[DFT-r2SCAN] AlBaLaO6Ti in No. 129: crystal density = 6.29 g/cm^3, E_hull (compound itself excluded from the hull) = 19 meV per atom, energy of cohesion = 6.61 eV atom⁻¹
[DFT-r2SCAN] PtSi6Y2 in No. 64: crystal density = 5.47 g/cm^3, E_hull (compound itself excluded from the hull) = 27 meV per atom, energy of cohesion = 5.36 eV atom⁻¹, DOS at the Fermi level = 0.16 per eV per atom
[r²SCAN+rVV10] AlLiSb2Se2Sr3 in No. 14: crystal density = 4.45 g/cm^3, E_hull (compound itself excluded from the hull) = -3 meV per atom, energy of cohesion = 3.97 eV atom⁻¹
[DFT-r2SCAN] CdPd5 in No. 12: crystal density = 11.45 g/cm^3, E_hull (compound itself excluded from the hull) = 27 meV per atom, energy of cohesion = 3.77 eV atom⁻¹, DOS at the Fermi level = 1.07 per eV per atom
[r²SCAN+rVV10] BCl12LiZr6 in No. 148: crystal density = 3.74 g/cm^3, E_hull (compound itself excluded from the hull) = 14 meV per atom, energy of cohesion = 4.97 eV atom⁻¹
[DFT-r2SCAN] AsTc in No. 198: crystal density = 9.36 g/cm^3, E_hull (compound itself excluded from the hull) = 74 meV per atom, energy of cohesion = 4.77 eV atom⁻¹
[DFT-r2SCAN] La2Pb6Pd in No. 225: crystal density = 10.14 g/cm^3, energy of cohesion = 3.62 eV atom⁻¹, DOS at the Fermi level = 0.635 per eV per atom
[r²SCAN+rVV10] Pb4ZrTiO12 in Cmmm: crystal density = 8.16 g/cm^3, E_hull (compound itself excluded from the hull) = 54 meV per atom, energy of cohesion = 5.02 eV atom⁻¹
[r²SCAN+rVV10] Cu2MgSnTe4 in No. 121: crystal density = 5.49 g/cm^3, E_hull (compound itself excluded from the hull) = 28 meV per atom, energy of cohesion = 3.30 eV atom⁻¹
[DFT-HSE06] DyZnAsO in P4/nmm: crystal density = 7.68 g/cm^3, E_hull (compound itself excluded from the hull) = -24 meV per atom
[DFT-r2SCAN] LaBi3TeO8 in Cm: crystal density = 7.47 g/cm^3, E_hull (compound itself excluded from the hull) = 114 meV per atom, energy of cohesion = 4.41 eV atom⁻¹
[r²SCAN+rVV10] CSi in No. 55: crystal density = 3.20 g/cm^3, E_hull (compound itself excluded from the hull) = 33 meV per atom, energy of cohesion = 6.55 eV atom⁻¹; vs measured: CSi (hexagonal, P63mc): density = 3.21 g/cm³ (293 K); CSi (zincblende, F-43m): cohesive energy = 6.15 eV per atom
[DFT-r2SCAN] O28Ta3TcThY11 in No. 1: crystal density = 6.49 g/cm^3, E_hull (compound itself excluded from the hull) = 20 meV per atom, energy of cohesion = 7.28 eV atom⁻¹
[DFT-r2SCAN] C3Hg2Ti4Tl in No. 160: crystal density = 9.20 g/cm^3, energy of cohesion = 5.10 eV atom⁻¹, DOS at the Fermi level = 0.443 per eV per atom
[DFT-r2SCAN] Bi3FeO12Sr2 in No. 2: crystal density = 7.05 g/cm^3, E_hull (compound itself excluded from the hull) = 94 meV per atom, energy of cohesion = 4.22 eV atom⁻¹
[DFT-r2SCAN] C4RbSe8Ta8 in No. 160: crystal density = 8.14 g/cm^3, E_hull (compound itself excluded from the hull) = -14 meV per atom, energy of cohesion = 6.44 eV atom⁻¹, DOS at the Fermi level = 0.24 per eV per atom